Computed values

Crystal  Case  Theory  Remark  Result
Au at the Σ3 (111)[1-10] symmetric tilt grain boundary in fcc Cu  one solute atom per 0.66 nm²  r2SCAN  this method missed its lab check  segregation energy at the preferred site with respect to the substitutional position in bulk Cu (negative = exothermic) 0.00 eV
tin at the coincidence-lattice interface between the (001) faces of Cu and TiN  substituting for Cu 2.5 Å from the interface plane, one solute atom per 0.83 nm², matched at 13:9 surface cells, rotated by 33.7°, TiN strained by 1.5% and 1.5%  r2SCAN  not checked against measurements; an idealized interface, with no sites tried inside the TiN  energy change on moving the solute from a substitutional site in bulk Cu to the segregation site -0.55 eV
Nb segregant at the N-terminated Cu(111)/WC-type TaN(0001) coincidence interface  one impurity atom per 0.66 nm², near-coincidence match of 4:3 surface cells, in-plane rotation 30°, misfit accommodated by straining TaN -0.6% and -0.6%  PBEsol  not checked against measurements; an idealized interface, with no sites tried inside the TaN; may depend strongly on the coverage; the two sides sheared, so it depends on the coverage  segregation energy at the preferred site with respect to the substitutional position in bulk Cu (negative = exothermic) -2.91 eV
zinc segregated at the Cu(111)∥C-terminated 3C-SiC(-1-1-1) coincidence interface  one impurity atom per 0.72 nm², near-coincidence match of 13:9 surface cells, in-plane rotation 13.9°, misfit accommodated by straining SiC -1.4% and -1.4%  PBEsol  not checked against measurements; an idealized interface, with no sites tried inside the SiC  segregation energy at the preferred site with respect to the substitutional position in bulk Cu (negative = exothermic) -0.06 eV
Co at the coincidence interface of Cu(111) with two sheets of 2H-MoS2  one solute atom per 1.04 nm², matched at 19:12 surface cells, rotated by 6.6°, MoS2 strained by -0.2% and -0.2%  r2SCAN+rVV10  not checked against measurements; an idealized interface, with no sites tried inside the MoS2  segregation energy at the preferred site with respect to the substitutional position in bulk Cu (negative = exothermic) -0.04 eV
Sc at the coincidence interface of Cu(111) with bcc Ta(110)  one solute atom per 0.78 nm², matched at 14:10 surface cells, rotated by 10.2°, Ta strained by 3.1% and -2.7%  PBEsol  not checked against measurements; an idealized interface, with no sites tried inside the Ta  segregation energy at the preferred site with respect to the substitutional position in bulk Cu (negative = exothermic) -0.29 eV
lead at the coincidence-lattice interface of copper (111) with the (0001) face of β-phase Si3N4  one impurity atom per 0.50 nm², near-coincidence match of 9:1 surface cells, in-plane rotation 0°, misfit accommodated by straining Si3N4 -0.3% and -0.3%  RPBE  not checked against measurements; an idealized interface, with no sites tried inside the Si3N4  segregation energy at the preferred site with respect to the substitutional position in bulk Cu (negative = exothermic) -0.82 eV